DFT results

An ordered alloy with S on 1 of 16 W sites in W (space group Im-3m, cubic) (modeled as electrically neutral W15S in a P4mm cell) was studied in r2SCAN (remark: good to about 1 Å³), where its ΔV per S atom vs. the undoped host equals -0.5 Å3.

Within TASK, an N vacancy near the interface of Al2O3 on Al0.25Ga0.75N(0001) (6.1 Å into the Al0.25Ga0.75N from interface 2, the N face, (000-1), of Al0.25Ga0.75N against Al2O3, at a site bonded to 1 Al + 3 Ga) (remark: one site in one model; a metastable level in HSE06; the same calculation in HSE06 missed its lab check) is found to have a Fermi level position above the Al0.25Ga0.75N VBM where the stable charge state changes between +3 and +2 of 0.28 eV.